Simulation summary

Hf₂N₂P (P6₃/mmc) / r²SCAN / formation energy from the elements -1.51 eV/atom